Calculated properties

With HSE06 ΔSCF on r2SCAN+rVV10 geometries, we obtain for a surface Hf atom (bonded to 6 O, and to 2 F of the adsorbate; 0.8 Å below the adsorbate-free surface's top heavy atom) beside the adsorbed product of the step WF5* → WF4* + F* (earlier: WF6 dissociates at its bond to F) on bare (-111) surface of monoclinic HfO2 (surface coverage 0.76 nm⁻²) (remark: its lab check passed, but had no case like this; the product may have lower forms; less sure for a transition metal in a compound) a XPS chemical shift of Hf 4f7/2 from the substrate component of 0.52 eV.